At the r2SCAN level, an In atom (bonded to 6 O; to 5 O without the defect; 3.49 Å from the defect) at an O vacancy with one H 2.7 Å away (charge -1; as H on metal; the missing O was bonded to 1 In and 2 Zn; the metals nearest to the vacant site are Zn at 1.2 Å, Zn at 1.8 Å, In at 2.3 Å, Ga at 2.9 Å and Ga at 2.9 Å) in glassy InGaZnO4 (remark: such values missed their lab check, which had only other elements; a learned potential made the glass; metals trap two of the electrons, and in HSE06 such forms are almost never as stable as charge +1) shows a ¹¹⁵In NQCC (C_Q) of -320 MHz and a quadrupolar asymmetry parameter ηQ of 0.40.
At the PBEsol ΔSCF on r2SCAN+rVV10 geometries level, an F atom (bonded to W; one of 3 alike) of intact adsorbed WF6 on hydroxylated monoclinic ZrO2(-111), with 4.5 bridging OH per nm² (coverage 0.75 per nm²) (remark: not checked against measurements; a bond of the surface opens; less sure, as electrons probably drifted into a level that the hole pulls down) shows a F 1s binding energy shift relative to F bonded to W in gas-phase WF6 of -3.44 eV.
At the r2SCAN+rVV10 level, the reaction H(g) + SiH3* → SiH2* + H2(g) (abstraction by a radical) at a surface C atom on otherwise H-covered diamond(110) (a neighbouring C bears H, 1.07 nm² cell) shows a zero-point correction to E_ads before reaction of 0.02 eV and a zero-point vibrational energy (ZPVE) correction to the reaction energy between separated reactants and separated products of 0.01 eV.
According to r2SCAN+rVV10//rev-vdW-DF2, the reaction SiH3CH3* → SiH2CH3* + H* on Si-terminated MnP-type RhSi(011) (axes b < a < c) precovered with 4.4 PF3 per nm² (slab area 1.58 × 10⁻¹⁴ cm² per cell) (remark: the same calculation in rev-vdW-DF2 missed its lab check on clean surfaces' barriers; the top lies below the separated reactants or products) has a transition-state energy relative to the adsorbed reactant of -0.05 eV and a reverse activation energy relative to the separately adsorbed products of 0.75 eV.
At the harmonic transition-state theory on optB88-vdW//rev-vdW-DF2 level, the reaction ZrCp2Cl2* + Al(C2H5)3* → Al(C2H5)3Cl* + ZrCp2Cl* on Al-terminated D023-ZrAl3(110) (remark: the same calculation in rev-vdW-DF2 missed its lab check on barriers) shows a log10 of the forward rate constant in s⁻¹ at 200 °C, per site at unit coverages of 8.9, a log10 of the forward rate constant in s⁻¹ at 300 °C, per site at unit coverages of 9.7, a log10 of the forward rate constant in s⁻¹ at 400 °C, per site at unit coverages of 10.3 and a log₁₀(k_−1/s⁻¹), reverse step, per site with θ = 1 for each reacting adsorbate, T = 300 °C of 7.2.
At the r2SCAN+rVV10 level, HBr-treated bixbyite Y2O3(111) (bare before treatment, 4.6 HBr/nm² adsorbed) (periodic surface cell, 1.94 nm² in area) (remark: a rebuilt layer, which a real surface needn't reach; from a provisional projection) shows an avg. ICOHP (O–Y back bonds, intact), before modification, surface O binding 1 added H of -4.42 eV and a back-bond strength as mean ICOHP after modification, intact O–Y bonds of surface O bonded to 1 added H of -2.83 eV.
At the RPBE//rev-vdW-DF2 level, the dissociation of cyclo[CH(SiI)CHCHCHCH]* into cyclopentadienyl* and SiI* on the Si-terminated (021) surface of ZrSi2 (axes c < a < b) (remark: not checked against measurements) shows a ΔEr (each adsorbed species calculated separately) of -0.70 eV.
At the r2SCAN ΔSCF on r2SCAN+rVV10 geometries level, an N atom (bonded to 2 C and Si; one of 3 alike) of intact adsorbed SiH(NMe2)3 on clean (0001) surface of cobalt (surface coverage 1.19 nm⁻²) (remark: not checked against measurements; at best metastable, as a reacted form is lower; the hole is probably overscreened in this small cell) shows a chemical shift ΔEb of the N 1s core level, vacuum-referenced by adding the adsorbate-free surface's work function, relative to N bound to 2 C and Si in an isolated HSi(NMe2)3 molecule of 0.17 eV and a final-state (screening) part of the N 1s shift (relative to N bonded to 2 C and Si in gaseous SiH(NMe2)3, after adding the adsorbate-free surface's work function) of -1.69 eV.